DFT results

SO2 adsorbed on the clean Rh(111) surface, coverage 1.01 per nm², intact; rev-vdW-DF2; shortest bond from adsorbate S to surface Rh 2.25 Å